First-principles data

## solid Fe(C7H3N2)(C5H5) (C7H3N2 has SMILES N#CC1=CC=CC1=C=[N-]), 2 formula units per primitive cell of the P21/m molecular crystal
r²SCAN+rVV10//rev-vdW-DF2 results
remark: the same calculation in rev-vdW-DF2 missed its lab check on differences between like compounds; melting and decomposition are ignored
log10 VP (Pa, 25 °C): -5.2
log10 VP (Pa, 100 °C): -1.0
log10 VP (Pa, 150 °C): 1.0
log10 VP (Pa, 200 °C): 2.5
T_subl at p_sat = 1 Torr: 459 K

## solid Mg4(OiPr)4(Me)4, 2 formula units per primitive cell of the P2/c molecular crystal
r²SCAN-D4//rev-vdW-DF2 results
remark: the same calculation in rev-vdW-DF2 missed its lab check on differences between like compounds; melting and decomposition are ignored; this method overstates metal-organics' vapor pressures, on average over tenfold
log10 VP (Pa, 25 °C): -3.6
log10 VP (Pa, 125 °C): 1.9
log10 VP (Pa, 175 °C): 3.7
log10 VP (Pa, 225 °C): 5.1
T_subl at p_sat = 1 Torr: 404 K

## solid Ga₂(C₃H₇S)₆ (C₃H₇S has SMILES CC(C)[S-]), molecular crystal, space group P1̄, 1 formula unit per primitive cell, hypothetical structure derived from the Al analogue, idealized ordered version of a disordered crystal
rev-vdW-DF2 results
remark: this method missed its lab check on differences between like compounds; melting and decomposition are ignored; this method overstates metal-organics' vapor pressures, on average over tenfold; this functional's sublimation energies depend on the pseudopotentials
log10 VP (Pa, 25 °C): -5.9
log10 VP (Pa, 125 °C): 0.2
log10 VP (Pa, 175 °C): 2.3
log10 VP (Pa, 225 °C): 4.0
T_subl at p_sat = 1 Torr: 443 K

## solid C15H30N3S6Sb (SMILES CCN(CC)C(=S)[S][Sb]([S]C(=S)N(CC)CC)[S]C(=S)N(CC)CC), ordered model of a disordered molecular solid, P21/c symmetry, primitive-cell Z = 4
rev-vdW-DF2 results
remark: this method missed its lab check on differences between like compounds; melting and decomposition are ignored; a very soft mode may overstate the entropy and pressure; this functional's sublimation energies depend on the pseudopotentials
log10 VP (Pa, 25 °C): -15.4
log10 VP (Pa, 275 °C): 0.7
log10 VP (Pa, 325 °C): 2.3
log10 VP (Pa, 375 °C): 3.6
T_subl at p_sat = 1 Torr: 593 K

## solid Ga(C8H14NO)(NMe2)2 (C8H14NO has SMILES CC([O-])=CC(C)=NC(C)C), 4 formula units per primitive cell of the P21/c molecular crystal
PBE0-D4//rev-vdW-DF2 results
remark: the same calculation in rev-vdW-DF2 missed its lab check on differences between like compounds; melting and decomposition are ignored; this method overstates metal-organics' vapor pressures, on average over tenfold
log10 VP (Pa, 25 °C): 1.1
log10 VP (Pa, 50 °C): 2.5
log10 VP (Pa, 100 °C): 4.6
log10 VP (Pa, 150 °C): 6.3
T_subl at p_sat = 1 Torr: 317 K